DFT results

When Ba4HfRu3O12 (space group R-3m) is calculated with DFT (r2SCAN), the heat of formation is -2.5 eV per atom. When Ca4Mg4Fe3H22 (space group P-43m) is calculated with DFT (r2SCAN), the heat of formation is -0.5 eV per atom. We ran r²SCAN+rVV10 on perovskite BaUS3 and found that its heat of formation is -2.1 eV per atom. We ran DFT (r2SCAN) on sodium sulfhydrate (NaSH) (space group P2_1/m) and found that its heat of formation is -0.8 eV per atom. Measurements on NaSH (R-3m) find a formation enthalpy of -238.9 kJ/mol (298.15 K). We ran r²SCAN+rVV10 on BiInS3 (space group P2_1/m) and found that its heat of formation is -0.6 eV per atom. When BaPr2ZnS5 (space group I4/mcm) is calculated with DFT (r2SCAN), the heat of formation is -2.1 eV per atom. When LaAu2(SO4)4 (space group C2/m) is calculated with DFT (r2SCAN), the heat of formation is -1.5 eV per atom. When Ag3SbO4 (space group P4122) is calculated with DFT (r2SCAN), the heat of formation is -0.8 eV per atom.